bare monoclinic-phase HfO2 (001) substrate, O atom (in O2; bonded to O, and to 2 Hf of the surface; O-O 1.40 Å, O-surface Hf 2.19 to 2.30 Å) of reacted O3 (split into O2 (on Hf) and O (on Hf and O)), adsorbate coverage of 0.95 per nm² | r²SCAN ΔSCF on r²SCAN+rVV10 geometries (remark: its lab check passed, but had no case like this; the surface is metastable, as it has a lower form; other products may be lower) | initial-state contribution to the substrate-referenced oxygen 1s binding-energy shift 2.43 eV
polar orthorhombic (Pca21) HfO2 with La on 6.25% of the cation sites, Al on 6.25% of the cation sites and compensating vacancies on 3.12% of the O sites, stress-free, one quasi-random Hf28La2Al2O62 cell | r²SCAN+rVV10 (remark: the polar phase is strongly distorted) | ρ 9.762 g cm⁻³ | effective polar phonon wavenumber 275 1/cm
SbO(OH) → SbO + OH (gas phase) | ωB97M-V//ωB97X-D3(BJ) (remark: not checked against measurements) | bond cleavage energy at 0 K 3.66 eV
phosphorus-doped oxide (PSG) with 1 P per 8 Si (Si32P4O74 cell), reaction Si-O + HF → Si-F + H-O of one molecule with one Si-O bond, single reaction site picked for a low TS: breaking bond 1.63 Å, first shell of attacked Si 4 O, first shell of leaving O 2 Si, angle at leaving atom 127° | rev-vdW-DF2 on r²SCAN+rVV10 geometries (remark: the same calculation in r2SCAN+rVV10 missed its lab check on reaction energies; the glass is a bond-switching model) | product-state energy with the free molecule plus empty glass as the zero of energy (negative = more stable) -0.30 eV
amorphous indium zinc oxide with an atomic In:Zn ratio of 1:5, O atom (bonded to 1 In and 3 Zn at 1.96 to 2.14 Å), pristine, quenched model 1 | r2SCAN (remark: such values missed their lab check; a learned potential made the glass) | NQCC C_Q for ¹⁷O -2.03 MHz | asymmetry ηQ of the quadrupole coupling tensor 0.28
tetragonal IrTi, structure optimized with r2SCAN | r2SCAN (remark: the lattice has imaginary phonons at 295 K in one or more functionals) | ballistic conductance per unit area across the (001) plane 1.19 ×10¹⁵ S/m² | ballistic conductance per unit area across the (100) plane 0.930 ×10¹⁵ S/m² | ballistic conductance per unit area across the (110) plane 0.947 ×10¹⁵ S/m² | ballistic conductance per unit area across the (101) plane 1.16 ×10¹⁵ S/m² | ballistic conductance per unit area across the (111) plane 1.12 ×10¹⁵ S/m²
InGaZnO4 in a low-density amorphous state at 4.75 g/cm³, Zn atom (neighbours O at 1.80, 1.88 and 2.09 Å; nearest metal Ga at 2.83 Å; 2.53 Å from the defect) at an O vacancy (charge +2; the missing O was bonded to 1 In and 2 Zn; nearest metals In at 2.3 Å, Zn at 2.5 Å, Zn at 2.8 Å, Ga at 3.2 Å and Ga at 3.4 Å) | r2SCAN (remark: not checked against measurements; a learned potential made the glass; without the cell's charged background, about 0.2 eV higher per unit of positive charge; with the core hole its sign may differ) | Zn 1s binding energy shift in the initial-state approximation, relative to the Zn mean in the pristine film 1.66 eV | defect-induced initial-state shift in the Zn 1s binding energy of the same atom 1.79 eV
a-Si3N4 with 4.3 NH2/nm² and 4.3 NH/nm², reaction [C4H10N]H* + Ru(EtCp)2 → [C4H10N]Ru(EtCp)* + EtCpH (Ru(EtCp)2 = bis(ethylcyclopentadienyl)ruthenium) at a full inhibitor layer of butylamine (bound by BuNH2 → C4H11N*; 1.7 per nm²), less one molecule per cell,, 1.16 nm² supercell | HSE06-D3(BJ)//r²SCAN+rVV10 (remark: not checked against measurements; from a constrained structure, not a true saddle; its edge-sharing tetrahedra may be unusually reactive; one patch of a glass that a learned potential made; the slab has a lower form) | ETS − E(separated reactants) 3.95 eV | transition-state energy relative to the adsorbed state 5.08 eV
In-Ga-Zn oxide (amorphous, 2:2:1 metal atomic ratio), O atom (bonded to 2 Ga and 1 Zn; 3.63 Å from the defect) at interstitial H (charge -1; as H on metal; nearest metals Ga at 1.6 Å, Ga at 2.4 Å, Zn at 2.5 Å, Zn at 3.0 Å and In at 3.5 Å) | r2SCAN (remark: such values missed their lab check; a learned potential made the glass; usually not the lowest form at this charge; includes a lasting rearrangement of the glass) | NQCC C_Q for ¹⁷O 5.04 MHz | asymmetry ηQ of the quadrupole coupling tensor 0.62
the gas-phase dissociation InEtCl2 → InEtCl + Cl | ωB97M-V//ωB97X-D3(BJ) (remark: not checked against measurements) | bond cleavage energy at 0 K 3.93 eV
Zr2Si [I4/mcm, No. 140], single-crystalline, (111) top surface, I ∥ [10-1], specularity parameter p = 0 at all surfaces | r²SCAN + a Boltzmann size-effect model (remark: not checked against measurements; its bulk resistivity comes from a calculation that missed its lab check) | film resistivity ρ at t = 5 nm, T = 295 K 47.7 μΩ·cm | film resistivity ρ at t = 10 nm, T = 295 K 36.3 μΩ·cm | film resistivity ρ at t = 20 nm, T = 295 K 29.9 μΩ·cm
bare GaN(10-10) surface, O atom (in C2H5O; bonded to C, and to Ga of the surface) of reacted EtOH (split into C2H5O (on Ga) and H (on N)), adsorbate coverage of 1.01 per nm² | HSE06 ΔSCF on r²SCAN+rVV10 geometries (remark: its lab check passed, but had no case like this; other products may be lower) | O 1s XPS peak position on a binding-energy scale zeroed at the adsorbate-free surface's vacuum level and calibrated with one measured line 535.29 eV
SnPdCa [Pnma, No. 62], DFT-r2SCAN optimised structure, b0 < a0 < c0 | r²SCAN+SOC + Boltzmann transport with a constant mean free path (remark: not checked against measurements) | relative resistivity change in a transverse magnetic field (orbital effect, averaged over three axes, B times mean free path of 100 T nm) 1.9 % | relative resistivity change in a transverse magnetic field (orbital effect, averaged over three axes, B times mean free path of 1000 T nm) 38 % | orbital LMR at B × MFP = 100 T nm (mean of three axes) 0.54 % | orbital LMR at B × MFP = 1000 T nm (mean of three axes) 12 %
substitutional Ni at the Mo site 2.3 Å below the Mo/Si-terminated (110) surface of tetragonal MoSi2 | RPBE on rescaled rev-vdW-DF2 geometries (remark: the same calculation in rev-vdW-DF2 missed its lab check on pure metals) | E_sub (Ni replacing Mo, vs. solid Mo and FM solid Ni) 1.88 eV | solute segregation energy (zero at the corresponding site 4.6 Å deep, negative where this site is more stable) -0.20 eV
gas-phase ion-pair formation e⁻ + Sn(OMe) → Sn⁺ + OCH3⁻ + e⁻ | B2GP-PLYP-D3(BJ)//ωB97X-D3(BJ) (remark: not checked against measurements) | minimum energy thermochemically required for the reaction at 0 K 8.76 eV
GaAs [F-43m, No. 216], under [100] uniaxial tensile stress | r2SCAN | minimum acoustic wave modulus ρv_min² (27.5% strain in tension) 5.0 GPa
dissociation of adsorbed SiFI into SiF* and I* on Si-terminated NiSi2(111) | harmonic transition-state theory on r²SCAN+rVV10//rev-vdW-DF2 (remark: the same calculation in rev-vdW-DF2 missed its lab check on barriers; no saddle, as the path falls straight to the products) | log10 of the forward rate constant in s⁻¹ at 200 °C 13.0 | log10 of the forward rate constant in s⁻¹ at 300 °C 13.0 | log10 of the forward rate constant in s⁻¹ at 400 °C 12.9 | log10(k_rev/s⁻¹) at 300 °C, per site at unit coverages 10.9
gaseous C15H30N3O6Sb (SMILES CCN(CC)C(=O)[O][Sb]([O]C(=O)N(CC)CC)[O]C(=O)N(CC)CC), from the crystal with space group R-3, 2 formula units per primitive cell | rev-vdW-DF2 | permanent electric dipole moment (μ) 4.23 D | mean distance between bonded antimony and oxygen atoms 2.108 angstrom
Ru substitutional at the Pt site of freestanding single-layer 1T-PtS2 | r²SCAN+rVV10+SOC (remark: such values missed their lab check) | (2-/-) defect level above the top of the valence band 2.61 eV | (2-/-) defect level below the bottom of the conduction band -0.60 eV | ε(-1/-2) − E_vac -3.99 eV
an O vacancy holding one H in amorphous Ga-Zn oxide (Ga:Zn = 2:1), charge 0, with H bonded to Ga at 1.69 Å, Zn at 1.83 Å, and 2.58 Å from the nearest O | r2SCAN (remark: a learned potential made the glass) | Bader charge of the hydrogen atom -0.43 e
H2_ads → 2 H_ads on Mo(110) (CH2CHCH2 precoverage = 2.7 nm⁻²), surface cell area 1.12 nm² | RPBE//rev-vdW-DF2 (remark: not checked against measurements) | reaction energy with each species adsorbed separately -0.99 eV
InSe monolayer, free-standing, with one top-side Se point vacancy and one Pd atom | rev-vdW-DF2 on r²SCAN+rVV10 geometries (remark: not checked against measurements; a trap on the path costs more to leave; from below, a trap on the path costs more to leave) | out-of-plane diffusion barrier across the sheet from the top side, from the landing site 1.38 eV | through-sheet diffusion barrier from below, starting at the landing site 0.14 eV
single Li adatom on a free-standing h-BN monolayer containing a single N vacancy | RPBE on r²SCAN+rVV10 geometries (remark: the same calculation in r2SCAN+rVV10 missed its lab check) | E_bind at the most favourable binding site, free-atom reference, positive when bound 1.41 eV | transition-state energy relative to the isolated atom, for passage through the sheet 1.54 eV | ΔE_min (ref. adatom on pristine sheet) -1.47 eV | ETS for penetration vs. adatom on the pristine sheet 1.48 eV
an O vacancy in a stack of amorphous ZrO2 between TiN(001) electrodes, 9.4 Å from the electrode's outer plane at interface 2, in the amorphous ZrO2, at a site bonded to 4 Zr, 8.6×10¹³ per cm² | r2SCAN (remark: one site in one model; includes a wider rearrangement of the stack; not checked against measurements) | defect formation energy at the electrode Fermi level, referenced to O2 molecules 5.84 eV | gettering energy of this site's O into interior interstitial sites of the electrode (negative = favorable) 7.46 eV | E_scav(O), this site → pre-existing V_N in the electrode (negative = exothermic) 1.22 eV | ΔE for O transfer from this site to the nearest interface (negative = exothermic) 1.07 eV
a 5-layer stack of WS2 in AbA CaC AcA CbC BcB stacking, sites lettered from the bottom, anions in capitals | optB86b-vdW (remark: not checked against measurements) | E_VBM − E_vac (top side) -5.368 eV | CBM energy referenced to the top-surface vacuum level -4.270 eV
WC [P-6m2, No. 187], silicon interstitial migration | HSE06 on r²SCAN geometries (remark: not checked against measurements; a hybrid on so coarse a k-mesh is unreliable in a metal) | activation energy for migration within the (001) plane 2.94 eV
OH-covered wurtzite CoO(0001) (5.7 bridging OH/nm²) as a model for the native oxide on Co, reaction HfCl4 → HfCl3* + Cl*, 1.40 nm² supercell | r²SCAN+rVV10 (remark: this method missed its lab check on barriers) | ETS − E(separated reactants) -2.76 eV
gas-phase reaction Hf(nBu)(NMe2)3 → Hf(NMe2)3 + nBu | ωB97M-V//PBE0-D3(BJ) (remark: not checked against measurements) | bond dissociation energy at 298 K (as an enthalpy) 323.4 kJ mol⁻¹ | reaction Gibbs energy, ΔrG, at T = 298 K and p = 1 bar 264 kJ mol⁻¹ | reaction Gibbs energy, ΔrG, at T = 500 K and p = 1 bar 222 kJ mol⁻¹ | reaction Gibbs energy, ΔrG, at T = 700 K and p = 1 bar 180 kJ mol⁻¹
gas-phase reaction TaH5 + HF → TaH4F + H2 | PBE0-D3(BJ) (remark: not checked against measurements; the reactants first form a complex; the barrier from the reactants' complex may be much higher) | one-step barrier height in enthalpy at 298 K with respect to the free reactants -44.3 kJ mol⁻¹ | ΔS_act at 298 K, 1 bar (one step, reactants at infinite separation) -134 J/(mol K)
gas-phase dissociation AlCl(NMe3)⁺ → AlCl + NMe3⁺ | ωB97M-V//ωB97X-D3(BJ) (remark: not checked against measurements) | dissociation energy at 0 K 1.35 eV
gas-phase dissociative electron attachment e⁻ + Si(NH2)(OMe) → Si(OMe)⁻ + NH2 | PBE0-D3(BJ)//ωB97X-D3(BJ) (remark: not checked against measurements) | minimum energy thermochemically required for the reaction at 0 K 3.75 eV
Si–Si bond cleavage in the silicon cluster model Si(SiH3)2(OH)-SiH3 by HF2⁻ in the presence of NH4⁺ in aqueous solution, associative mechanism, 3 additional explicit waters, preformed etchant complex at 1 mol/L | r²SCAN-D4/SMD//B3LYP-D4 (remark: this method missed its lab check; the change with temperature is unreliable) | decadic logarithm of the Eyring–Polanyi rate per bond in s⁻¹ at 80 °C with the pre-formed etchant complex at 1 mol dm⁻³ -2.0